When HfWS4 (#12) (using the HfTiS4 cell parameters) is calculated with rev-vdW-DF2, the density of states within about 0.2 eV of the Fermi level is 0.609 states/eV per atom.